Simulation summary

[PBE+D3(BJ)] rhombohedral MoSTe (R3m, rhombohedral), -1.2% (0001) biaxial strain (remark: without LO-TO splitting): highest optical phonon frequency at Γ = 416 cm-1
[PBEsol] rhombohedral S8Sn3Zr (R-3m, rhombohedral) (remark: without LO-TO splitting): highest optical phonon frequency at Γ = 326 cm-1
[Stillinger-Weber (force field)] trigonal ordered CdS0.5Se0.5 (P3m1, trigonal), pressure: 2 GPa (remark: without LO-TO splitting): highest optical phonon frequency at Γ = 373 cm-1
[PBEsol] orthorhombic calcium iodide (Pnnm, orthorhombic) (remark: without LO-TO splitting): highest optical phonon frequency at Γ = 194 cm-1
[PBE+D3(BJ)] Bi2O2Se (I4/mmm), -1.6% uniaxial strain along [001] (remark: without LO-TO splitting): highest optical phonon frequency at Γ = 434 cm-1
[PBEsol] tetragonal BrI2Rb3 (P4/mmm, tetragonal) (remark: without LO-TO splitting): highest optical phonon frequency at Γ = 99 cm-1
[GFN1-xTB (tight binding)] monoclinic ordered In0.4Ga0.6P (C2, monoclinic) (remark: without LO-TO splitting): highest optical phonon frequency at Γ = 354 cm-1
[MACE-MPA-0+D3(BJ) (machine-learned potential)] α-BeCl2 (Ibam) (remark: without LO-TO splitting): highest optical phonon frequency at Γ = 666 cm-1